DFT results

HfTi₂Ru₂NiGa₂Al (space group Amm2, No. 38) was studied in PET-OMat-S (machine-learned potential), where its formation energy equals -0.56 eV per atom. Within r²SCAN, Ag₂CdSiS₃Te (space group Cm, No. 8) is found to have a formation energy of -0.47 eV per atom. SrAu₂Cu (space group R3̄m, No. 166) was studied in PBEsol, where its formation energy equals -0.42 eV per atom. NbSn₂Se₆ (space group C2/m, No. 12) was studied in PET-OMAD-S (machine-learned potential) (remark: doubtful: it includes the strain energy of another functional's geometry), where its formation energy equals -0.46 eV per atom. Within PBEsol, ScNi4Pt (space group Cmmm) is found to have a formation energy of -0.39 eV per atom. Ag₂Mn₂TiSe₆ (space group P3̄1m, No. 162) was studied in r²SCAN, where its formation energy equals -0.70 eV per atom. Within mBEEF, IrRh2Pt (space group R-3m) (remark: doubtful: it includes the strain energy of another functional's geometry) is found to have a formation energy of -0.02 eV per atom. elpasolite Rb₂NaCuF₆ was studied in PBEsol, where its formation energy equals -2.29 eV per atom. SrZn₂Sb₂O₈ (space group P3̄, No. 147) was studied in HSE06, where its formation energy equals -1.64 eV per atom. Bi2Sb2SeTe5 (space group Imm2) was studied in PBEsol, where its formation energy equals -0.05 eV per atom. Within r²SCAN, CoRhAs₂ (space group P2₁/m, No. 11) is found to have a formation energy of -0.36 eV per atom. CoPt₄Ni₄ (space group I4/mmm, No. 139) was studied in PBEsol, where its formation energy equals -0.03 eV per atom. Within HSE06, SrScAs (space group P4/nmm, No. 129) (remark: doubtful: it includes the strain energy of another functional's geometry) is found to have a formation energy of -1.00 eV per atom. A sheet of ScGeTe4 (space group Cmc21) (1 layer) was studied in SOGGA (remark: doubtful: it includes the strain energy of another functional's geometry), where its formation energy equals -0.44 eV per atom. Rh₂Co₃ (space group I4/mmm, No. 139) was studied in PBEsol, where its formation energy equals 0.07 eV per atom. CdPb₃S₄ (space group Pm3̄m, No. 221) was studied in SCAN+rVV10, where its formation energy equals -0.59 eV per atom.